interstitial Au in amorphous SiO2 (charge q = +2, EF − E_VBM = Eg/2, mean of the per-cell minimum-energy sites) was studied in PBEsol on r2SCAN geometries (remark: not checked against measurements; a learned potential made the glass), where its heat of solution relative to bulk Au equals 6.79 eV and its solution energy referenced to the isolated Au atom equals 3.06 eV.

Within RPBE on rescaled r2SCAN geometries, sulfur in an interstitial position (S_{i}) in trigonal ditantalum nitride (P-31m) (energetically most favorable site, S supplied by H2S precursor, H2 given off) (remark: not checked against measurements; the lowest interstitial has a host atom off its site, which may take a high barrier to reach; in the undisturbed crystal it would dissolve less, bind to vacancies more strongly and perhaps move faster) is found to have a solution energy without ZPE correction of 3.22 eV and a zero-point-corrected dissolution energy (zero-point term from r²SCAN) of 3.17 eV.

Indium in an interstitial position (In_{i}) in hexagonal molybdenum phosphide (P-6m2) was studied in RPBE on r2SCAN geometries (remark: not checked against measurements; it pushes an atom of P off its site), where its dissolution energy of In, referenced to bulk In equals 7.59 eV.

Within RPBE on r2SCAN geometries, magnesium in an interstitial position (Mg_{i}) in orthorhombic titanium monosilicide (Pnma) (remark: not checked against measurements; it pushes an atom of Si off its site) is found to have a dissolution energy of Mg, referenced to bulk Mg of 5.29 eV.

an extra Mo atom in amorphous Hf2Si2O5N2 (charge +2, Fermi level at mid-gap, mean over cells' lowest sites) was studied in r2SCAN (remark: not checked against measurements; a learned potential made the glass), where its heat of solution relative to bulk Mo equals 2.08 eV and its solution energy referenced to the isolated Mo atom equals -3.54 eV.

Within RPBE on rescaled r2SCAN geometries, O trapped at a vacancy of N in tetragonal TiTaN2 (I41/amd) (O, neighbours 3×Ta, 3×Ti, 2×N, cost of the vacancy included, O extracted from H2O liberating H2, removed N returned to the pure element) (remark: not checked against measurements; the real crystal is probably full of vacancies, unlike this ideal one) is found to have a solution energy without ZPE correction of 1.02 eV and a zero-point-corrected dissolution energy (zero-point term from r²SCAN) of 0.79 eV.

A lithium-for-rhodium substitution (Li_{Rh}) in orthorhombic rhodium silicide (Pnma) (chemical potentials bounded by the elemental phases or spontaneous vacancy formation, competing compounds not considered) was studied in r2SCAN (remark: not checked against measurements), where its heat of solution of bulk lithium at the Rh-rich limit equals 1.68 eV and its heat of solution of bulk lithium at the Si-rich limit equals -0.01 eV.

Within r2SCAN, a lithium-for-silicon substitution (Li_{Si}) in cubic ruthenium monosilicide (Pm-3m) (chemical potentials bounded by the elemental phases or spontaneous vacancy formation, competing compounds not considered) (remark: not checked against measurements; may not be converged with the cell's size) is found to have a heat of solution of bulk lithium at the Ru-rich limit of -1.22 eV and a heat of solution of bulk lithium at the Si-rich limit of -0.95 eV.

Sodium in an interstitial position (Na_{i}) in hexagonal hafnium diboride (P6/mmm) was studied in optB86b-vdW on r2SCAN geometries (remark: not checked against measurements; may not be converged with the cell's size), where its dissolution energy of Na, referenced to bulk Na equals 12.37 eV.

Silver in an interstitial position (Ag_{i}) in hexagonal vanadium nitride (P-6m2) was studied in optB86b-vdW on r2SCAN geometries (remark: not checked against measurements; it pushes an atom of V off its site), where its dissolution energy of Ag, referenced to bulk Ag equals 14.88 eV.

Within r2SCAN+rVV10 on rescaled r2SCAN geometries, B trapped at a vacancy of Pt in cubic platinum dialuminide (Fm-3m) (B adjacent to 8 Al, counting the cost of creating the vacancy, α-rhombohedral boron as B source, pure Pt as sink for the removed atom) (remark: not checked against measurements) is found to have a solution energy without ZPE correction of 2.64 eV.

An indium-for-aluminum substitution (In_{Al}) in cubic ruthenium aluminide (Pm-3m) (chemical potentials bounded by the elemental phases or spontaneous vacancy formation, competing compounds not considered) was studied in r2SCAN (remark: not checked against measurements), where its heat of solution of bulk indium at the Ru-rich limit equals 0.63 eV and its heat of solution of bulk indium at the Al-rich limit equals 2.05 eV.